Simulation summary

formula & symmetry & theory & result \\
\hline
Mg$_{4}$Ni$_{2}$Y & P4$_{2}$/mnm, #136 & r2SCAN & width of hyperbolic range 0.00 eV; mean interband ε2 from 800 to 2500 nm 43 \\
C10H18CaCl2N2O4 & P21/c & r2SCAN+rVV10 & energy above hull 113 meV/atom; cohesive energy 4.53 eV/atom; density 1.65 g/cm³ \\